With HSE06 hybrid DFT, we obtain for the Zr_Sc defect in Sc2Co3Ga in R-3m (1 in 8) a density of states within about 0.4 eV of the Fermi level of 0.500 states/eV per atom.
With optPBE-vdW, we obtain for the Se_Mg defect (6-fold site) in Mg2SiO4 in Cmc21 (1 in 20) a substitution energy of 8.14 eV.